{"formula": "monoclinic PdGeSe3", "sg": "C2/m", "xc": "r²SCAN+rVV10", "dE_g/dP [meV/GPa]": -148, "theoretical volume deformation potential of the band gap aV [eV]": 3.31, "theoretical aV (lowest direct gap) [eV]": 2.93, "bulk modulus under hydrostatic loading [GPa]": 22.4}
{"formula": "orthorhombic SrPtIn", "sg": "Pnma", "xc": "r²SCAN", "shortest Pt–In bond length [Å]": 2.82, "shortest Sr–Pt bond length [Å]": 3.17}